DFT results

RPBE//rev-vdW-DF2 run on reaction tmm* → CH2CCH2* + CH2* on Cu(111), tmm: trimethylenemethane (remark: not checked against measurements) finished: surface reaction energy ΔE, each adsorbate in its own cell = 1.92 eV
CCSD(T)//ωB97X-D3(BJ) run on the gas-phase ion-pair formation e⁻ + SiH3(vinyl) → SiH2(vinyl)⁺ + H⁻ + e⁻ (remark: not checked against measurements) finished: thermodynamic threshold energy at 0 K = 10.29 eV
LAK on r2SCAN+rVV10 geometries run on 2H-MoSe2 (P63/mmc) with 12.5% of the Mo atoms replaced by Re (2.0×10²¹ cm⁻³), layered bulk crystal, periodic neutral dopants, pristine r2SCAN+rVV10 cell, no SOC (remark: not checked against measurements) finished: free-electron count per dopant = 1
r2SCAN+rVV10 run on Si(111) terminated with one H per outermost Si atom, etch step (*Si)3SiH + F2(g) → (*Si)3SiF + HF(g) (F2 replacing H), lateral cell area of 1.15 nm² finished: d(Si–F) of the new bond in the product = 1.62 Å
PBE0-D3(BJ)/SMD//B3LYP-D4 run on Si–H bond oxidation by peracetic acid (PAA) in water for the Si(GeH3)(SiH3)2-H cluster model of SiGe, concerted oxidation with 3 additional explicit waters, etchant concentration 1 mol L⁻¹ (remark: this method missed its lab check; the change with temperature is unreliable; B3LYP-D4 and ωB97M-V disagree, so the saddle may be misplaced) finished: log10 of the Eyring rate constant per bond (s⁻¹) at 80 °C and 1 M etchant = -5.0
ωB97X-D3(BJ) run on gaseous SiI(NMe2)2⁻, singlet, anion of: bis(dimethylamido)iodosilicon finished: distance between Si and I = 2.910 Å, Si(center)–N(ligand) distance = 1.770 Å, smallest ∠(I–Si–N) = 95 degrees, max. bond angle I-Si-N = 96 degrees, bond angle ∠(N–Si–N) = 103 degrees
PBEsol (partly with r2SCAN force constants) + T-matrix and Boltzmann transport run on zincblende GaSb (space group F-43m), H atom occupying a Sb lattice site, defect charge -2, off-center H resembling an interstitial next to a vacancy, scattering by free carriers excluded, 1e20 defects per cm³ (remark: the same calculation in r2SCAN missed its lab check on dopants that give free carriers; the defect's scattering is probably a little low; from a small supercell, whose images affect the defect strongly; the host's gap nearly or wholly closes in this functional; rough, as an atom is too loosely held to be harmonic) finished: lattice contribution to thermal conductivity at 300 K including boundary scattering with L_b = 20 nm = 2.29 W/m-K, lattice contribution to thermal conductivity at 300 K including boundary scattering with L_b = 100 nm = 3.35 W/m-K, lattice contribution to thermal conductivity at 300 K including boundary scattering with L_b = 1000 nm = 4.39 W/m-K
a collision-limit estimate on ωB97M(2)//PBE0-D3(BJ) run on the gas-phase reaction InCl2(NHtBu) → InCl2 + NHtBu (remark: not checked against measurements) finished: log10 k_∞ (s⁻¹), upper bound, 200 °C = -10.8, log10 k_∞ (s⁻¹), upper bound, 300 °C = -5.5, log10 k_∞ (s⁻¹), upper bound, 400 °C = -1.7